Calculated properties

## clean (0001) surface of ruthenium, reaction Ru(acac)3 → C15H20O6Ru* + H* (by C-H scission; Ru(acac)3 = tris(acetylacetonato)ruthenium) at a full inhibitor layer of bis(dimethylamino)dimethylsilane (bound by SiMe2(NMe2)2 → SiC6H17N2* + ½ H2; 1.9 per nm²), supercell area 1.57 nm², p_gas = 10 Pa
transition-state theory on optB88-vdW//r²SCAN+rVV10 results
remark: not checked against measurements; with estimated vibrations
Arrhenius activation energy of the reaction from the adsorbed state at 250 °C: 0.66 eV
common logarithm of the forward reaction rate coefficient (per second, from the adsorbed state) at 250 °C: 2.7
lg(k_rev/s⁻¹), T = 250 °C: 6.7
log10 of the reaction probability at 250 °C: -4.3

## a-SiO2 (4.1 OH/nm²), reaction C8H18O3P* + H2 → OctPO3H2 + H* at a full inhibitor layer of octylphosphonic acid (bound by OctPO3H2 + OH* → PC8H18O3* + H2O; 4.1 per nm²), supercell area 1.45 nm², p_gas = 10 Pa
transition-state theory on r²SCAN+rVV10 results
remark: this method missed its lab check on layers' densities and losses; one patch of a glass that a learned potential made; the loss may only thin the layer; the reference surface relaxed to a lower form; the slab has a lower form
lg(r_net / s⁻¹) per site, competing pathways excluded, T = 150 °C: -17.0
lg(r_net / s⁻¹) per site, competing pathways excluded, T = 250 °C: -13.0
lg(r_net / s⁻¹) per site, competing pathways excluded, T = 350 °C: -10.4
lg(r_net / s⁻¹) per site, competing pathways excluded, T = 450 °C: -8.6

## amorphous Si3N4 with 4.3 F and 4.3 NH per nm², reaction F* + Hf(MeCp)2Me(OMe) → OMe* + Hf(MeCp)2MeF (Hf(MeCp)2Me(OMe) = methoxo(methyl)bis(methylcyclopentadienyl)hafnium), 1.16 nm² cell, gas at 10 Pa
transition-state theory on HSE06-D3(BJ)//r²SCAN+rVV10 results
remark: r2SCAN+rVV10 missed its lab check on sticking probabilities; a higher saddle may lie on the way; its edge-sharing tetrahedra may be unusually reactive; one patch of a glass that a learned potential made; the slab has a lower form
lg(r_net / s⁻¹) per site, competing pathways excluded, T = 150 °C: -5.9
lg(r_net / s⁻¹) per site, competing pathways excluded, T = 250 °C: -5.7
lg(r_net / s⁻¹) per site, competing pathways excluded, T = 350 °C: -5.6
lg(r_net / s⁻¹) per site, competing pathways excluded, T = 450 °C: -5.4

## a-HfO2 (6.7 OH/nm²), reaction [C4H9S]* + Y(MeCp)3 → MeCp* + [C4H9S]Y(MeCp)2 (Y(MeCp)3 = tris(methylcyclopentadienyl)yttrium) at a full inhibitor layer of butanethiol (bound by BuSH + OH* → C4H9S* + H2O; 3.3 per nm²), supercell area 1.19 nm², p_gas = 10 Pa
transition-state theory on optB88-vdW//r²SCAN+rVV10 results
remark: not checked against measurements; crowded by its periodic images; from a constrained structure, not a true saddle; in the adsorbed product the ligand only bridges to the surface; one patch of a glass that a learned potential made; with estimated vibrations
lg(r_net / s⁻¹) per site, competing pathways excluded, T = 150 °C: -8.8
lg(r_net / s⁻¹) per site, competing pathways excluded, T = 250 °C: -6.1
lg(r_net / s⁻¹) per site, competing pathways excluded, T = 350 °C: -4.7

## bare TiN(100), reaction Mo(CO)6 → Mo(CO)5* + CO* at a full inhibitor layer of benzenethiol (bound by PhSH → C6H5S* + ½ H2; 2.8 per nm²), less one molecule per cell,, 1.78 nm² cell
r²SCAN+rVV10 results
remark: not checked against measurements; its electronic state is in doubt; the inhibitors move aside, over an unknown barrier
barrier height measured from the adsorbed state: 0.95 eV

## (0001)-oriented hexagonal La2O3 with a hydroxyl-terminated surface carrying 10.0 OH sites per nm², reaction O-H* + Ru(dmbd)(CO)3 → O-Ru(CO)3(dmbd·H)* (Ru(dmbd)(CO)3 = tricarbonyl(2,3-dimethylbutadiene)ruthenium), 1.20 nm² of surface per supercell
optB88-vdW//r²SCAN+rVV10 results
remark: r2SCAN+rVV10 missed its lab check on barriers; a lower path may exist; other bonds change too; the slab has a lower form; the surface has many forms, and lower ones may exist
barrier height measured from the adsorbed state: 1.69 eV
E_TS relative to the separated reactants: 0.79 eV

## molybdenum (110) surface with an ordered (2×1) oxygen adlayer in three-fold hollows at half-monolayer coverage, MoF6 adsorbed, 1.12 nm² of surface per supercell
transition-state theory on optB88-vdW//r²SCAN+rVV10 results
remark: not checked against measurements; includes a rearrangement of the surface
Arrhenius E_a for molecular desorption at 250 °C: 1.64 eV
log10 of the rate constant for non-dissociative desorption in s⁻¹ at 150 °C: -3.5
log10 of the rate constant for non-dissociative desorption in s⁻¹ at 250 °C: 0.3
log10 of the rate constant for non-dissociative desorption in s⁻¹ at 350 °C: 2.8
log10 of the rate constant for non-dissociative desorption in s⁻¹ at 450 °C: 4.6

## H-passivated 4H-SiC(0001) with one H atom per top-layer Si, reaction Si-H* + Hf(MeCp)2Me(OMe) → Si-Hf(MeCp)2(OMe)* + CH4 (Hf(MeCp)2Me(OMe) = methoxo(methyl)bis(methylcyclopentadienyl)hafnium), 0.98 nm² of surface per supercell
r²SCAN+rVV10 results
remark: on the hexagonally stacked one of this polytype's two terraces
interatomic distance across the newly formed Hf–Si bond in the relaxed product: 3.33 Å

## bare Co(0001), reaction Mo(NtBu)2(NMe2)2 → C12H29MoN4* + H* (by C-H scission; Mo(NtBu)2(NMe2)2 = bis(tert-butylimido)bis(dimethylamido)molybdenum), 1.47 nm² cell
RPBE//r²SCAN+rVV10 results
remark: not checked against measurements
ΔE_rxn (separated reactants → adsorbed products): 1.36 eV

## Cu(100) carrying one Cl per two surface atoms in fourfold hollows, c(2×2) ordered, reaction MoO2Cl2 → MoO2Cl2 (which only trades Cl with the surface, and is left with no bond to it), supercell area 1.01 nm², p_gas = 10 Pa
transition-state theory on r²SCAN+rVV10 results
remark: this method missed its lab check on sticking probabilities; a higher saddle may lie on the way; a product has no bond to the surface, and might desorb; the saddle may be that of another motion
lg(k_rev/s⁻¹), T = 250 °C: 5.6

## amorphous-like RuO2 layer on Ru(0001) with 3.8 surface OH per nm² (modelling Ru's native oxide), reaction hexyne → C6H10* (in which the surface's O-H bond parts; hexyne = 3-hexyne), 1.57 nm² of surface per supercell
rev-vdW-DF2//r²SCAN+rVV10 results
remark: not checked against measurements; its electronic state is in doubt; one patch of a glass that a learned potential made
ΔE_rxn (separated reactants → adsorbed products): -3.07 eV

## amorphous WO3 slab with a surface OH density of 4.1 per nm², modeling the native oxide on tungsten, MoO2Cl2 adsorbed on a full inhibitor layer of 3-hexyne (bound by hexyne + H* → C6H11*; 2.7 per nm²), 1.46 nm² of surface per supercell
transition-state theory on optB88-vdW//r²SCAN+rVV10 results
remark: not checked against measurements; one patch of a glass that a learned potential made; with estimated vibrations
log10 of the rate constant for non-dissociative desorption in s⁻¹ at 250 °C: 11.4
log10 of the rate constant for non-dissociative desorption in s⁻¹ at 400 °C: 12.5
log10 of the rate constant for non-dissociative desorption in s⁻¹ at 550 °C: 13.2